tetragonal Ru2TaTi in P4/mmm was studied in GGA-PBEsol, where its θ_D from the mean sound velocity equals 357.1 K.

Within GGA-PBEsol, monoclinic Mo2NbTi in P2/m is found to have a V/N of 15.9 Å³/atom.

As measured, SrCl2 (Fm-3m) has a bulk modulus of 36 GPa (fluorite, 298 K, isothermal, from single-crystal constants, Brillouin scattering elastic constants). Within GGA-PBEsol, cubic strontium dichloride is found to have a bulk modulus K of 38 GPa.

Within r²SCAN, cubic Cu3Li in Pm-3m (remark: doubtful: it includes the strain energy of another functional's geometry) is found to have an alloy formation energy referenced to the Fm-3m phases of lithium and copper of -0.518 meV/atom.